First-principles data

Task: estimate the PBEsol result for a single Ru adatom at a close-packed step on vicinal Ag(100) (remark: the same calculation in r2SCAN+rVV10 missed its lab check on metal adatoms; the adatom is metastable, as it's lower once it enters or rearranges the surface).
Answer: Ead at the lower side of the step edge (isolated-atom reference, negative = stable) -4.092 eV